We ran ωB97M-V/SMD//B3LYP-D4 on the ZrO₂ cluster model Zr(OH)₃-OZr(OH)₃ in the intermediate state of its Zr–O bond-breaking reaction with F⁻ in water (4 further explicit waters, etchant at 1 mol/L, a path on which the metal first binds the new group; at this point: with the bond whole and a new group other than water on the metal) and found that its Zr-O Wiberg bond order (bond to the leaving group) is 0.43, its intrinsic atomic orbital charge on the central Zr is 1.76 e, its intrinsic atomic orbital charge on the leaving O is -0.83 e and its Zr-F Wiberg bond order (new bond) is 0.61.
When the first activated complex in the wet etching of the Zr-N bond of Zr(OH)₃-NH₂, a cluster for the oxidised surface of a Zr nitride, by H₃PO₄ in water (3 further explicit waters, etchant at 1 mol/L, a path on which the metal first binds the new group; at this point: Zr-O forms) is calculated with ωB97M-V/SMD//B3LYP-D4, the Zr-O Wiberg bond order (forming bond) is 0.12.
We ran ωB97M-V/SMD//B3LYP-D4 on the first transition state in the aqueous cleavage of the Zr-O bond of ZrF3-OSi(OH)3 (a cluster model of a silicate of Zr) by H3PO4 (3 further explicit waters, etchant at 1 mol/L, a path on which the metal first binds the new group; at this point: Zr-O forms) and found that its Zr-O Wiberg bond order (bond to the leaving group) is 0.69, its intrinsic atomic orbital charge on the central Zr is 1.87 e, its intrinsic atomic orbital charge on the leaving O is -0.97 e and its Zr-O Wiberg bond order (forming bond) is 0.08.